Calculations on WH2Br6 (C2/c) with r2SCAN+U+rVV10 yield a VB1–VB2 splitting in the spin channel of the VBM of 0.13 eV. Calculations on Ca1 O7 V5 (P2₁/c, #14) with r2SCAN+U yield a VB1–VB2 splitting in the spin channel of the VBM of 0.00 eV.